Computed values

## amorphous HfO2 on amorphous InGa3Zn2O8, In atom (bonded to 5 O at 2.05 to 2.26 Å; 2.3 Å from the defect's centre; 1.3 Å into the amorphous InGa3Zn2O8 from the interface) at an O vacancy with added 2 F (charge 0; 0.3 Å into the amorphous HfO2 from the interface) in a stack
PBEsol ΔSCF on HSE06 geometries results
remark: atoms' shifts narrowly missed their lab check; one small model of the interface
core-level In 3d binding-energy shift (relative to the mean line inside the amorphous InGa3Zn2O8 without the defect): -0.12 eV
initial-state part of the In 3d shift (relative to the mean line inside the amorphous InGa3Zn2O8 without the defect): -0.12 eV
final-state (screening) part of the In 3d shift (relative to the mean line inside the amorphous InGa3Zn2O8 without the defect): 0.00 eV

## aqueous-phase [Ge(C3H4O3)(OH)3]−, trigonal bipyramidal, singlet, ligand bound by 1 alcohol O and 1 carboxyl O; ligand, in any protonation state: L-lactate
ωB97M-V/SMD//B3LYP-D4 with 12 explicit outer waters results
total intrinsic atomic orbital charge on the outer waters: -0.31 e

## reaction ZrI4* + AlCl3* → AlCl3I* + ZrI3* on Al-terminated D023-ZrAl3(110)
RPBE//rev-vdW-DF2 results
remark: this method puts whole depositions too far uphill
reaction energy (each species adsorbed separately): 0.86 eV

## NH2 on an AlN(10-10) slab terminated by one OH per top Al atom and one H per top N atom, coverage 1.08 per nm², intact
rev-vdW-DF2//r2SCAN+rVV10 results
remark: not checked against measurements; the surface is metastable, as it has a lower form
adsorption energy (negative if bound): -0.36 eV

## rutile TiO2 [P42/mnm], Mo on Ti's site, charge +1, spin 1/2, about Cs symmetry, nucleus: Mo with 6 O at 1.79 to 2.09 Å, part of the defect and with the most spin
DD-PBE0 on HSE06 geometries results
remark: transition-metal guests' couplings missed their lab check; its structure isn't quite that of the measured centre; the orbital term is left out, and may be large
isotropic ⁹⁵Mo hyperfine coupling a: 65.9 MHz
axial ⁹⁵Mo hyperfine coupling b (A∥ = a + 2b): 32.4 MHz

## α-cristobalite SiO2(101) with 4.9 single silanols per nm², Si atom (in C6H18BiClSbSi2; bonded to 3 C and Sb; one of 2 alike) of the adsorbed product of the step O-BiCl2* + Sb(SiMe3)3 → O-BiCl(Sb(SiMe3)2)* + SiMe3Cl (earlier: BiCl3 binds at O-H and loses Cl as HCl), coverage 0.61 per nm²
r2SCAN ΔSCF on r2SCAN+rVV10 geometries results
remark: its lab check passed, but had no case like this; the product may have lower forms; less sure, as electrons probably drifted into a level that the hole pulls down
core-level Si 2p3/2 binding energy (from the vacuum level of the adsorbate-free surface, calibrated to one measured line): 105.38 eV
core-level Si 2p3/2 binding-energy shift (relative to the substrate's own line): -3.27 eV
final-state (screening) part of the Si 2p3/2 shift (relative to the substrate's own line): -1.16 eV

## aqueous conversion of [Bi(C6H5O2)(H2O)7]²⁺ (dodecahedral, singlet, ligand bound by 1 phenolic O, protonated at phenolic O) to [Bi(C6H5O2)(H2O)5]²⁺ (capped trigonal prismatic, singlet, ligand bound by 1 phenolic O and 1 phenolic OH, protonated at coordinated phenolic O), balanced by liquid water; ligand, in any protonation state: catecholate
ωB97M-V/SMD//B3LYP-D4 with 12 explicit outer waters and a learned potential's vibrations results
remark: not checked against measurements; unsure by about 10 kJ/mol
standard Gibbs energy change at 25 °C: 12.0 kJ/mol

## SnO2 (P42/mnm) with Se on 3.12% of the O sites (1.7×10²¹ cm⁻³), periodic array of neutral dopants, at the undoped r2SCAN lattice, site symmetry m, no spin-orbit coupling
HSE06 on r2SCAN geometries results
remark: not checked against measurements; another form is close in energy, and other methods may prefer it
number of free carriers per dopant in the host's bands: 0.00

## the aqueous cleavage of the Sn-O bond of Sn(OH)-OSnOH (a cluster model of SnO) by H2O2 (keeping its O-O bond), 3 further explicit waters, etchant at 1 mol/L, an alternative to the lowest path found, direct path with no adduct
r2SCAN-D4/SMD//B3LYP-D4 results
remark: this method missed its lab check; the metal has fewer neighbors than in many solids, so may react far more easily than its film; the metal may hold too few waters; ωB97M-V's barriers on metals are below measured ones; forms with a further bridge, which can be much lower, were left out
Gibbs energy barrier at 25 °C (largest rise from the reactants or any minimum reached first): 39.3 kJ/mol

## reaction Si3H8* → SiH3SiH2* + SiH3* on Si-terminated MnP-type RhSi(011) (axes b < a < c) precovered with 4.4 CH2CHCH2 per nm², 1.58 nm² cell
RPBE//rev-vdW-DF2 results
remark: not checked against measurements; the layer rearranges into a higher form than its reference, and a lower one may exist
reaction energy (each species adsorbed separately): -0.03 eV

## the second transition state in the aqueous cleavage of the Sn-N bond of Sn(OH)3-NHSn(OH)3 (a cluster model of the oxidised surface of a nitride of Sn) by HF2⁻, 3 further explicit waters, etchant at 1 mol/L, a path on which the metal first binds the new group; at this point: Sn-F forms and H transfer
ωB97M-V/SMD//B3LYP-D4 results
Sn-N Wiberg bond order (bond to the leaving group): 0.53

## elementary step CH3NH2* → CH3* + NH2* over Mo/Si-terminated MoSi2(110) (tetragonal phase)
rev-vdW-DF2 results
remark: this method missed its lab check
activation barrier from the adsorbed reactant: 2.27 eV
energy of the transition state relative to the gas-phase reactant: 0.90 eV

## zinc-blende indium monoarsenide, Mn atom occupying an In lattice site, charge -1, 5 unpaired electrons, no free-carrier scattering, 1e20 defects/cm³
HSE06 (partly with r2SCAN force constants) + T-matrix and Boltzmann transport results
remark: the same calculation in r2SCAN missed its lab check on dopants that give free carriers; the defect's scattering is probably a little low; leaves out scattering by the defect's spin or reorientation; the change in the bonds probably reaches beyond the atoms calculated
lattice thermal conductivity at 300 K (free paths limited by boundaries to 20 nm): 3.13 W/(m K)
lattice thermal conductivity at 300 K (free paths limited by boundaries to 100 nm): 6.72 W/(m K)
lattice thermal conductivity at 300 K (free paths limited by boundaries to 1000 nm): 13.5 W/(m K)

## amorphous InGaZnO4, Ga atom (bonded to 5 O; to 4 O without the defect; 2.59 Å from the defect) at interstitial H (charge +1; as a hydroxyl; nearest metals Zn at 2.6 Å, In at 2.6 Å, Ga at 2.6 Å, In at 2.7 Å and Zn at 2.8 Å)
HSE06 on r2SCAN geometries results
remark: such values missed their lab check; a learned potential made the glass; includes a lasting rearrangement of the glass
quadrupole coupling C_Q of ⁷¹Ga: -15.9 MHz

## wurtzite gallium mononitride [No. 186], Be-Be pair (Be_Ga–Be_Ga), in its lowest form at each charge
r²SCAN results
remark: the pair may not be bound; not checked against measurements
transition level above valence band (-1/-2): 0.70 eV
pressure coefficient of the transition level's height above the valence band (-1/-2): -16 meV/GPa
pressure coefficient of the transition level's depth below the conduction band (-1/-2): 52 meV/GPa

## Si-N bond breaking by aqueous N(CH3)4⁺/OH⁻ etchant in the Si nitride model cluster Si(NHSiH3)(OH)2-NHSiH3, 3 further explicit waters, etchant at 1 mol/L, its parts already together, associative path
LC-ωPBE-D3(BJ)/SMD//B3LYP-D4 results
remark: this method missed its lab check; ωB97M-V's Si-N barriers are far below those from measured etch rates
Gibbs energy barrier at 25 °C (largest rise from the reactants or any minimum reached first): 58.2 kJ/mol
log10 of the Eyring rate per bond in s⁻¹ (25 °C, 1 mol/L of preassociated etchant): 2.6

## MgO [Fm-3m], Ga on Mg's site next to Ga on Mg's site, in its lowest form at each charge
HSE results
remark: not checked against measurements
change in formation energy at a hydrostatic volume change of -1.5% (charge 0): 198 meV
change in formation energy at a hydrostatic volume change of +1.5% (charge 0): -192 meV
change in formation energy at -2% biaxial strain in the (001) plane in the most favourable orientation (charge 0): 364 meV
change in formation energy at +2% biaxial strain in the (001) plane in the most favourable orientation (charge 0): -346 meV
change in formation energy at -1% strain under uniaxial stress along [110] in the most favourable orientation (charge 0): 62 meV
change in formation energy at +1% strain under uniaxial stress along [110] in the most favourable orientation (charge 0): -104 meV

## nickel interstitial in amorphous InGaZnO4, charge +2, mean over cells
DD-PBE0 on r2SCAN geometries results
remark: not checked against measurements; a learned potential made the glass
barrier to migrate 10 Å from its lowest site: 2.21 eV

## cubic zinc monosulfide, N-vacancy pair (N_S–V_S), in the lowest form on its migration path
GGA-PBEsol results
remark: not checked against measurements
relaxation volume (charge +1, Fermi level at the valence band top): -1.2 Å³
relaxation volume (charge +1, Fermi level at the conduction band bottom): 7.6 Å³

## amorphous mixed oxide of indium, gallium and zinc in the atomic proportions 2:1:2, Ga atom (bonded to 4 O; 3.60 Å from the defect) at interstitial H (charge +1; as a hydroxyl; nearest metals In at 2.6 Å, Zn at 2.7 Å, In at 2.7 Å, Ga at 2.7 Å and In at 3.0 Å)
r²SCAN results
remark: such values missed their lab check; a learned potential made the glass
quadrupole coupling C_Q of ⁷¹Ga: 26.0 MHz
field-gradient asymmetry η: 0.15

## the reactant complex of the gas-phase abstraction Nb(CH3O)5 + Cl → Nb(CH3O)4(HCHO) + HCl, doublet
ωB97M-V//ωB97X-D3(BJ) results
remark: not checked against measurements
enthalpy at 298 K relative to the separated reactants: -82.6 kJ/mol

## non-crystalline HfO2 layer over a non-crystalline InGaZn4O7 underlayer, O atom (bonded to 1 Ga at 1.84 Å and 3 Zn at 2.01 to 2.13 Å; 3.0 Å from the defect's centre; 4.0 Å into the amorphous InGaZn4O7 from the interface) at an O vacancy with added 2 F (charge 0; 1.3 Å into the amorphous InGaZn4O7 from the interface) in a stack
PBEsol ΔSCF on HSE06 geometries results
remark: atoms' shifts narrowly missed their lab check; one small model of the interface
core-level O 1s binding-energy shift (relative to the mean line inside the amorphous InGaZn4O7 without the defect): -0.05 eV
initial-state part of the O 1s shift (relative to the mean line inside the amorphous InGaZn4O7 without the defect): -0.20 eV
final-state (screening) part of the O 1s shift (relative to the mean line inside the amorphous InGaZn4O7 without the defect): 0.15 eV

## Si(111):Cl (1 Cl on each outermost Si), recoil ejection of Cl from the surface, kick 50° from the outward normal at a random open azimuth to the Cl atom, which has 1 Cl-Si bond to the surface and is outermost, 1.15 nm² cell at 0 K, one trajectory after a recoil of 6.139 eV
r2SCAN molecular dynamics results
magnetic moment within the Cl's atomic spheres (at 16.07 fs): 0.00 μB
magnetic moment within the Cl's atomic spheres (at 39.5 fs): 0.00 μB
magnetic moment within the Cl's atomic spheres (at 69.51 fs): 0.38 μB
magnetic moment within the Cl's atomic spheres (at 100.42 fs): 0.49 μB
magnetic moment within the Cl's atomic spheres (at 128.14 fs): 0.52 μB
magnetic moment within the Cl's atomic spheres (at 155.96 fs): 0.49 μB

## pristine cobalt (0001) substrate, surface Co atom (bonded to 9 Co, and to C of the adsorbate; 0.1 Å above the adsorbate-free surface's top heavy atom; one of 3 alike) beside reacted ZnMe2 (split into CH3Zn (on Co) and CH3 (on Co)), coverage 1.19 per nm²
r2SCAN ΔSCF on r2SCAN+rVV10 geometries results
remark: its lab check passed, but had no case like this; other products may be lower; about the mean of a spin-split line
core-level Co 2p3/2 binding-energy shift (relative to the substrate's own line): -0.06 eV
initial-state part of the Co 2p3/2 shift (relative to the substrate's own line): -0.11 eV
final-state (screening) part of the Co 2p3/2 shift (relative to the substrate's own line): 0.05 eV